Simulation summary

Formula; Method; Average DOS within approximately ±0.2 eV of the Fermi level [states/eV per atom]; ⟨vF⟩ [10⁵ m/s]
CsCl-type RhIn; revPBE; 0.607; 3.888